First-principles data

formula  system  theory  remark  O 1s core-level binding energy shift relative to the O average in the defect-free film [eV]
a-InGaZnO<sub>4</sub> obtained at a quenching rate of 270 K ps⁻¹  O atom (of a hydroxyl; neighbours In at 2.22 Å (which has 6 O), In at 2.24 Å (3 O), Zn at 2.24 Å (5 O); H at 0.967 Å; 0.97 Å from the defect) at interstitial H (charge -1; as a hydroxyl; nearest metals Zn at 2.5 Å, In at 2.5 Å, In at 2.7 Å, Zn at 2.7 Å and Zn at 2.8 Å)  LAK ΔSCF on r2SCAN geometries  a learned potential made the glass; the structure isn't a minimum in HSE06; it may ionize in a larger cell; metals trap two of the electrons, and in HSE06 such forms are almost never as stable as charge +1; includes a lasting rearrangement of the glass; without the cell's charged background, about 0.2 eV higher per unit of positive charge  1.16